K2MgV2O7 in P42/mnm | r²SCAN | mean on-site force constant Φ_ii of K 37 N/m | mean on-site force constant Φ_ii of Mg 198 N/m | mean on-site force constant Φ_ii of V 829 N/m | mean on-site force constant Φ_ii of O 256 N/m
Ag3CuI4 in I-42m, no. 121 | r2SCAN+rVV10 | mean on-site force constant Φ_ii of Ag 41 N/m | mean on-site force constant Φ_ii of Cu 48 N/m | mean on-site force constant Φ_ii of I 75 N/m
Ba2EuTaO6 in R-3, no. 148 | r²SCAN | mean on-site force constant Φ_ii of Ba 88 N/m | mean on-site force constant Φ_ii of Eu 239 N/m | mean on-site force constant Φ_ii of Ta 434 N/m | mean on-site force constant Φ_ii of O 153 N/m
laffittite (AgHgAsS3) | r²SCAN | mean on-site force constant Φ_ii of Ag 44 N/m | mean on-site force constant Φ_ii of Hg 74 N/m | mean on-site force constant Φ_ii of As 176 N/m | mean on-site force constant Φ_ii of S 116 N/m
hexagonal Fe2P | r²SCAN | mean on-site force constant Φ_ii of Fe 179 N/m | mean on-site force constant Φ_ii of P 212 N/m
beta-Ta in P42/mnm | r²SCAN | mean on-site force constant Φ_ii of Ta 196 N/m
SrLa2O4 in Pnma | r²SCAN | mean on-site force constant Φ_ii of Sr 92 N/m | mean on-site force constant Φ_ii of La 203 N/m | mean on-site force constant Φ_ii of O 103 N/m
Ba3Nb16O23 in Cmmm, no. 65 | r²SCAN | mean on-site force constant Φ_ii of Ba 83 N/m | mean on-site force constant Φ_ii of Nb 305 N/m | mean on-site force constant Φ_ii of O 188 N/m
MgMn2V2O8 in Amm2 | r2SCAN+U | mean on-site force constant Φ_ii of Mg 168 N/m | mean on-site force constant Φ_ii of Mn 128 N/m | mean on-site force constant Φ_ii of V 778 N/m | mean on-site force constant Φ_ii of O 232 N/m
Lu2NiMnO6 in P21/c | r2SCAN+U | mean on-site force constant Φ_ii of Lu 230 N/m | mean on-site force constant Φ_ii of Ni 224 N/m | mean on-site force constant Φ_ii of Mn 473 N/m | mean on-site force constant Φ_ii of O 205 N/m
K6Na2MnW6O24·12H2O in R-3m | r2SCAN+U | mean on-site force constant Φ_ii of K 38 N/m | mean on-site force constant Φ_ii of Na 62 N/m | mean on-site force constant Φ_ii of Mn 430 N/m | mean on-site force constant Φ_ii of W 790 N/m | mean on-site force constant Φ_ii of O 356 N/m | mean on-site force constant Φ_ii of H 271 N/m
CuGeF6 in P-1, no. 2 | r²SCAN | mean on-site force constant Φ_ii of Cu 215 N/m | mean on-site force constant Φ_ii of Ge 575 N/m | mean on-site force constant Φ_ii of F 161 N/m